Compound & Symmetry & System & Method & Remark & Result \\
\hline
TaTi5C4Si2 & P-3m1 & neutral Si vacancy, 48-atom cell, from the pure elements & GGA-PBEsol & - & defect formation energy 2.46 eV \\
MnCr$_2$O$_8$ & P$\bar{3}$, trigonal & nanosheet, 2-layer & rVV10 & - & largest atomic spin magnetic moment 2.352 μB \\
ordered Sn$_{0.125}$Ge$_{0.125}$Si$_{0.75}$ & P$\bar{4}$2m, tetragonal & - & PET-OMAD-S (machine-learned potential) & - & E$_f$ 0.07 eV/atom \\
RbInBiH & R3m, rhombohedral & $\mathrm{Te_{Bi}}$ defect, 1/8 substitution & HSE & - & theoretical energy of the lowest unoccupied state relative to the highest occupied state 0.000 eV \\
Ga$_2$AlN$_3$ & C222$_1$, orthorhombic & - & MACE-MPA-0+D3(BJ) (machine-learned potential) & - & volume per atom 11.1 Å³/atom \\
ordered PtS$_{1.5}$Se$_{0.5}$ & Cm, monoclinic & nanosheet, layer count 1 & r2SCAN+D3(BJ)+SOC & - & E$_f$ -0.40 eV/atom \\
La3YO6 & R-3 & Lu substituting for La, 1 in 12 & HISS & - & theoretical width of the largest electronic gap close to E$_F$ 6.046 eV; theoretical energy of the lowest unoccupied state relative to the highest occupied state 6.046 eV \\
MnFe$_2$Ni$_3$ (101) surface & P4/nmm, tetragonal & thickness t = 9.9 Å & HISS & - & theoretical band gap 0.00 eV \\
Sc$_2$Ir$_3$Zn (10$\bar{1}$0) surface & P$\bar{3}$m1, trigonal & thickness t = 11.5 Å & HSE & doubtful: it includes the strain energy of another functional's geometry & specific surface energy 2.34 J/m² \\
TaWS$_2$Se$_2$ & - & nanosheet & r²SCAN & doubtful & work function 5.86 eV \\
LuAuAl & P31m, trigonal & $\mathrm{Y_{Lu}}$ defect, 1/9 substitution & vdW-DF2 & doubtful: it includes the strain energy of another functional's geometry & substitution energy E$_{sub}$ -0.26 eV \\
ordered Zn$_{0.5}$Cd$_{0.5}$SnO$_3$ & R3, rhombohedral & - & GGA-PBEsol & - & harmonic mean of the directional hole effective masses 2.070 m_0; Hill-averaged shear modulus G$_H$ 73.47 GPa; Hill-averaged Young's modulus 193.3 GPa; highest Γ-point phonon frequency of the simulation cell 672.6 cm-1; mixing enthalpy with respect to R3c CdSnO$_3$ and R3c ZnSnO$_3$ 12.50 meV atom⁻¹; Poisson's ratio (Hill) 0.315 \\